DFT results

Crystal & Symmetry & System & Method & Remark & Result \\
\hline
InGaAsSb(110) surface & P4mm, No. 99 & 8.1 Å thick layer & r2SCAN meta-GGA & - & average distance from each atom to its closest neighbor 2.591 Å; separation of the film's two opposite outermost atomic planes 5.682 Å; minimum nearest-neighbour distance 2.502 Å \\
Ca2TiPd3Sb4 & C222, No. 21 & Sn_Sb center (site 1 of 3), 1 of 12 replaced & PET-OMat-S (machine-learned potential) & - & energy of substitution -0.12 eV \\
Nb2NiGe2(100) surface & C2/m, No. 12 & 12.8 Å thick layer & DFT (PBEsol) & - & density of states within about 0.2 eV of the Fermi energy 0.506 states/eV per atom \\
GaAl2P3 & P3m1, No. 156 & B_Ga center (site 2 of 2), 1 of 8 replaced & HSE06 hybrid DFT & - & calculated maximum gap around the Fermi energy 2.015 eV; calculated HOMO-LUMO gap 2.015 eV \\
Pt2AuAg8 & C2/m, No. 12 & - & optB88-vdW & doubtful: it includes the strain energy of another functional's geometry & formation energy per atom 0.00 eV per atom \\
LuNiAl2 & Cmcm, No. 63 & - & vdW-DF-cx & - & density of states within about 0.2 eV of the Fermi energy 0.417 states/eV per atom \\
ordered PbSe0.4Te0.6 & C2/m, No. 12 & Na_Pb center (next to 6 Se), 1 of 15 replaced & r2SCAN meta-GGA & - & energy of substitution -0.55 eV \\
Ca2MnI6 & R-3, No. 148 & - & rVV10 & - & atomic volume 37.8 Å³/atom \\
ScNi6P4 & P-6m2 & neutral Ni vacancy (11-fold site), 33-atom cell & HSE06 hybrid DFT & - & density of states within about 0.4 eV of the Fermi energy 0.296 states/eV per atom \\
Ga5SbAs2Se3 & Pmm2, No. 25 & - & DFT (PBEsol) & - & formation energy per atom -0.36 eV per atom \\
YGe2NbO8 & I-4m2 & Sb substituting for Ge (site 1 of 2), 1 in 6 & r2SCAN meta-GGA & doubtful: the run may have ended in a false, metastable or unconverged electronic or spin state & net spin magnetic moment per cell 0.111 μB; largest atomic spin magnetic moment 0.023 μB \\
NbWS2Se2 & Cm, No. 8 & S_Se (q = 0) center (site 1 of 4), 24-atom supercell, referenced to the pure elements & HSE06+D3(BJ) & doubtful: it includes the strain energy of another functional's geometry & ΔEf -0.38 eV \\
MgTa2Se2S2 & Pnnm, No. 58 & - & SOGGA & - & bulk elastic modulus 87 GPa \\
LaY3Zr4O14 & R-3m, No. 166 & - & LAK & doubtful: it includes the strain energy of another functional's geometry & formation energy per atom -3.87 eV per atom \\
RhPt3(111) surface & Pm-3m, No. 221 & 4.5 Å thick layer & r2SCAN+SOC & doubtful: it includes the strain energy of another functional's geometry & surface energy γ 1.84 J/m² \\
CaAg6Al6 & C2/m, No. 12 & Ca_Ag (q = 0) center (site 1 of 3), 26-atom simulation cell & DFT (PBEsol) & - & density of states within about 0.4 eV of the Fermi energy 0.271 states/eV per atom \\